DFT results

1. the gas-phase protolysis NbF5 + HBr → NbBrF4 + HF: ωB97X-D3(BJ) R_Nb–F (reacting bond in reactant 1) 1.87 Å, Nb–F Mayer bond order in the first reactant (reacting bond) 0.93, Hirshfeld charge q_Nb in reactant 1 1.16 e, H–Br interatomic distance for the bond undergoing reaction in the second reactant 1.42 Å, MBO of the reacting H–Br bond in reactant 2 0.99